DFT results

Compound  Space group  System  Method  Remark  Result
Ta3SbSe10  P4mm, No. 99  -  PBEsol  -  formation energy from the elements -0.06 eV/atom
ordered Si0.25Ge0.75O2  C2, No. 5  -  r2SCAN  doubtful: it includes the strain energy of another functional's geometry  formation energy from the elements -2.06 eV/atom
SrLaCuO4  I4mm  +3% biaxial strain in the (001) plane  PBEsol  -  density of states N(E) averaged over approximately EF ± 0.2 eV 0.224 states/eV per atom; energy relative to the unstrained structure 13.86 meV per atom; mean in-plane stress σ∥ (positive = tensile) 5.812 GPa
Pd3Ta  I4/mmm, No. 139  on the lattice of Pd3Cu  AM05  -  density of states N(E) averaged over approximately EF ± 0.2 eV 0.325 states/eV per atom; mean magnitude of the group velocity on the Fermi surface 5.667 10⁵ m/s
MoSnSe4  P-6m2, No. 187  -  PET-OMAD-S (machine-learned potential)  doubtful: it includes the strain energy of another functional's geometry  formation energy from the elements -0.32 eV/atom
WMoS4  P-6m2  -  LDA  -  mean atomic volume 17.0 Å3/atom
GaAl5N3P3  Cm, No. 8  +1% biaxial strain in the (001) plane  MACE-MPA-0 (machine-learned potential)  -  mean atomic volume 15.2 Å3/atom
ordered Mg0.5Zn0.5O  R-3m, No. 166  -  PBE  -  lowest zone-center optical phonon frequency (negative if imaginary) 151.6 cm-1; mean high-frequency relative permittivity 4.067